Simulation summary

InP (F-43m), C replacing In at the coherent twin interface with (111) twin plane, rotation twin, q = +1 by r2SCAN (VASP) (remark: not checked against measurements; uncertain by about 0.005 eV from the potential step across the fault) => dopant segregation energy at the site closest to the fault plane, taken from the side of the polar fault with the lower dopant energy, negative values meaning segregation is favored 0.053 eV, dopant segregation energy at the most favorable site near the fault, taken from the side of the polar fault with the lower dopant energy, negative values meaning segregation is favored -0.034 eV
Au (Fm-3m), Rh replacing Au at the peak of the γ-surface path for a 1/6[11-2] displacement on (111) by PBEsol on r2SCAN geometries (remark: not checked against measurements) => segregation energy at the site closest to the fault plane (negative = bound) 0.132 eV, E_seg at the most stable site near the fault, negative for binding 0.012 eV